Formula & Case & Functional & Remark & Core-level Ta 4f7/2 binding energy (from the Fermi level, calibrated to one measured line) [eV] \\
\hline
bare cubic TaN(100), distorted & surface Ta atom (bonded to 5 N, and to C of the adsorbate; 0.3 Å below the adsorbate-free surface's top heavy atom; one of 2 alike) beside intact adsorbed Mo(CO)6, coverage 0.65 per nm² & r²SCAN ΔSCF on r²SCAN+rVV10 geometries & its lab check passed, but had no case like this; the thin slab distorts; the surface is metastable, as it has a lower form; the slab is probably too thin, so it may be 0.4 eV off; its calibration, in a metal, may not carry over & 23.49 \\